Calculations on tetragonal Ag$_{8}$In (I4/mmm) with r²SCAN yield a formation enthalpy of 0.0 eV per atom.
Calculations on MgMo5Se8 (F-43m) with GGA-PBEsol yield a formation enthalpy of -0.3 eV per atom.